Q: What does PBEsol give for Al5PAs3Sb (Imm2) (remark: doubtful)?
A: The mean electronic relative permittivity is 9.873 and the long-wavelength refractive index (mean over directions) is 3.142.

Q: What does PBEsol give for Ca2BiI (R-3m) (remark: doubtful)?
A: The mean electronic relative permittivity is 7.904 and the long-wavelength refractive index (mean over directions) is 2.811.

Task: estimate the r2SCAN result for ScSeTe (P-1) (remark: doubtful).
Answer: mean electronic relative permittivity 12.76 and long-wavelength refractive index (mean over directions) 3.572

Q: What does r2SCAN give for zinc-blende AlAs (F-43m)?
A: The mean electronic relative permittivity is 8.209, the long-wavelength refractive index (mean over directions) is 2.865 and the birefringence (extraordinary less ordinary index) is 0.000.
As measured, it has an electronic permittivity of 8.16 (zincblende) and a refractive index of 3.3 (zincblende, wavelength between 540 and 590 nm).